First-principles data

| Compound | Symmetry | Functional | Result |
|---|---|---|---|
| Tm(HCO2)3 | R3m | r2SCAN | number of electrons in occupied 5d states per Tm atom 1.2; mean energy of the filled thulium 5d states measured from the valence band edge -4.17 eV; number of electrons in occupied 1s states per H atom 0.8; mean energy of the filled hydrogen 1s states measured from the valence band edge -5.71 eV; number of electrons in occupied 2p states per C atom 2.0; mean energy of the filled carbon 2p states measured from the valence band edge -5.95 eV |
| CH2ClHgN5 | P21/c | r2SCAN+rVV10 | number of electrons in occupied 5d states per Hg atom 9.8; mean energy of the filled mercury 5d states measured from the valence band edge -5.63 eV; number of electrons in occupied 2p states per C atom 2.0; mean energy of the filled carbon 2p states measured from the valence band edge -6.88 eV; number of electrons in occupied 2p states per N atom 3.6; mean energy of the filled nitrogen 2p states measured from the valence band edge -5.11 eV |
| Sr2ZnPdO5 | Cmc21 | r2SCAN | avg. Bader charge (Sr) 1.60 e; avg. Bader charge (Zn) 1.24 e; avg. Bader charge (Pd) 1.36 e; avg. Bader charge (O) -1.16 e |
| Sc3AgO | Pm-3m | r2SCAN | intensity reflection coefficient at 450 nm 39 %; intensity reflection coefficient at 550 nm 50 %; intensity reflection coefficient at 633 nm 43 %; intensity reflection coefficient at 650 nm 41 % |
| CsSrBiBr6 | P312 | r2SCAN+rVV10 | bromine electric field gradient (V_zz) 20.1 ×10²¹ V/m²; asymmetry parameter of the electric field gradient at Br 0.28; magnitude of the Br quadrupole coupling constant 150 MHz; highest Br NQR frequency 75.8 MHz |
| HfRhBi | F-43m | r2SCAN | number of electrons in occupied 5d states per Hf atom 2.9; mean energy of the filled hafnium 5d states measured from the valence band edge -2.38 eV; number of electrons in occupied 4d states per Rh atom 8.4; mean energy of the filled rhodium 4d states measured from the valence band edge -2.89 eV; number of electrons in occupied 6s states per Bi atom 1.6; mean energy of the filled bismuth 6s states measured from the valence band edge -11.69 eV |
| Cu2MgI4 | P-42m | r2SCAN + spin-orbit coupling | VB split-off energy 0.34 eV; valence-band spin splitting 0.00 meV; VB spin-splitting coefficient α 0.10 eV Å; spin splitting of the conduction band 0.00 meV |
| CoOBr2 | Immm | r2SCAN+U+rVV10 | formation energy -0.34 eV atom⁻¹ |
| C8H10N6O5 | P21 | r2SCAN + spin-orbit coupling | valence-band spin splitting 0.00 meV; spin splitting of the conduction band 0.00 meV |
| C10H8O6Zn | C2/c | HSE06 | calculated lowest direct bandgap 3.43 eV; calculated band gap in the presence of spin-orbit coupling 3.40 eV |
| FeRh5 | C2/m | r2SCAN | density of states at the Fermi level 1.05 per eV per atom |
| Na4BaBr6 | Cmcm | r2SCAN+rVV10 | avg. Bader charge (Na) 0.87 e; avg. Bader charge (Ba) 1.56 e; avg. Bader charge (Br) -0.84 e |
| Sr2InUS6 | R3 | r2SCAN+rVV10 shifted to the HSE06 gap | calculated absorption threshold measured from the band-gap energy 0.55 eV; photon energy hν at the 10 per micron onset of direct absorption 3.45 eV; direct contribution to the absorption coefficient at 589 nm 0.00 per μm; ideal solar conversion efficiency of a 0.5 micron thick PV cell without phonon-assisted absorption 4.3 % |
| Cs2KAlAs2 | Ibam | HSE06 | calculated energy band gap 1.57 eV |
| Ca2ScWO6 | P21/c | r2SCAN+U | magnetization 0.096 T |
| CuV3O8 | Cm | r2SCAN | calculated band gap of the insulating spin channel 1.15 eV |
| SrNi5P2 | Immm | r2SCAN | L* (CIELAB colour) 77; a* coordinate in CIELAB color space 0.00; CIELAB b* (+ yellow, − blue) 5; CIELAB chroma C* 5 |
| GaSn2 | R-3m | r2SCAN | V/N 24.3 Å3/atom |
| ScHfCo2 | Fm-3m | r2SCAN | Sc magnetic moment -0.27 μB; Hf magnetic moment -0.28 μB; Co magnetic moment 1.23 μB |
| NbAu2 | P6/mmm | r2SCAN | intensity reflection coefficient at 450 nm 56 %; intensity reflection coefficient at 550 nm 64 %; intensity reflection coefficient at 633 nm 66 %; intensity reflection coefficient at 650 nm 66 % |
| CaCrNiP2 | I-4m2 | r2SCAN | calcium electric field gradient (V_zz) -0.52 ×10²¹ V/m²; asymmetry parameter of the electric field gradient at Ca 0.00; magnitude of the Ca quadrupole coupling constant 0.518 MHz; highest Ca NQR frequency 0.111 MHz; chromium electric field gradient (V_zz) 0.75 ×10²¹ V/m²; asymmetry parameter of the electric field gradient at Cr 0.00 |
| CaBiCuS3 | P21/m | r2SCAN shifted to the HSE06 gap | 589 nm refractive index along an indicatrix axis inclined at 18° to a 3.01; refractive index for 589 nm light polarised parallel to the b-axis 3.05; refractive index (589 nm, 29° from c) 3.18 |
| CeCoC2 | Cc | r2SCAN | avg. Bader vol. (Ce) 18.0 Å3; avg. Bader vol. (Co) 12.4 Å3; avg. Bader vol. (C) 10.4 Å3 |
| TiCuIn | Cmcm | r2SCAN | normalized volume derivative of the magnetic moment, (V/M)(dM/dV) 7.88; K 108 GPa |
| SrMgAsF | P4/nmm | r2SCAN + spin-orbit coupling | bandgap (r2SCAN, SOC included) 1.86 eV |
| GdHg3 | P63/mmc | r2SCAN | Re ε_r at 633 nm wavelength -8.9; absorptive part ε_2 of the complex permittivity for 633 nm light 14 |
| Ba2PdGa5 | Cmcm | r2SCAN | ε″ (interband, 0.5 eV) 77; ε″ (interband, 0.75 eV) 52; ε″ (interband, 1 eV) 42; ε″ (interband, 1.25 eV) 32; ε″ (interband, 1.5 eV) 24; ε″ (interband, 2 eV) 19 |
| C12H13F3N2O4 | P21 | r2SCAN+rVV10 | effective mass of electrons 7.50 m_0 |
| ScNbSi2O8 | I-4m2 | r2SCAN shifted to the HSE06 gap | refractive index n (λ → ∞) 2.00; electronic part of the relative permittivity (ε_el) 4.00; 589 nm refractive index 2.04; Δn(λ → ∞) 0.070; birefringence at 589 nm 0.072; Abbe value 33 |
| NiIr2Zn3 | Cmmm | r2SCAN | ε″ (interband, 3 eV) 12; ε″ (interband, 5 eV) 6.2 |
| Sc2CoRhGa4 | Amm2 | r2SCAN | total magnetic moment per atom 0.00 μ_B/atom |
| SrMg2In | P4/nmm | r2SCAN | Drude plasma frequency 4.12 eV; rms electron group velocity at E_F 6.41 ×10⁵ m/s; electrical resistivity times electron MFP 19.8 ×10⁻¹⁶ Ω m²; min. plasma freq. 1.70 eV; largest principal value of ω_p 4.90 eV; best-axis ρλ 14.1 ×10⁻¹⁶ Ω m² |